α-cristobalite SiO2(101) with a single-silanol density of 4.9 nm⁻², band of the Hf-O stretch of OH bonded to Hf (mixed with the bend of OH bonded to Hf; the 3rd highest in wavenumber of 3 such; 2 modes per cell) at the reacting site before the step Hf-O-H* + GaMe3 → Hf-O-GaMe2* + CH4 (earlier: HfCl4 binds at O-H and loses Cl as HCl, then H2O replaces the grafted group's Cl with OH, releasing HCl (three times)), cell area 1.6 nm² by PBEsol (remark: not checked against measurements; rough, from few k-points) -> sum of the two in-plane components of the infrared intensity per cell 410 km/mol